First-principles data

We ran GW (G₀W₀@r2SCAN) on carbonyl sulfide (No. 160) (pressurized to 2 GPa) and found that its calculated min. direct gap is 8.301 eV.
We ran BLYP on BaSi₄O₉ (No. 5) (same cell size and shape as PbSi₄O₉) and found that its calculated min. direct gap is 4.872 eV.
We ran HSE06 hybrid DFT on VNa₂CsO₄ (No. 121) and found that its calculated min. direct gap is 5.435 eV.
We ran DD-r2SCANH+SOC on CsHN2MoO9 (P21/c) and found that its calculated min. direct gap is 7.775 eV.